Calculated properties

When CrIrO4 (space group Cmmm) is calculated with r2SCAN+U, the density is 8.35 g/cm³ and the states at Fermi level is 0.361 per eV per atom.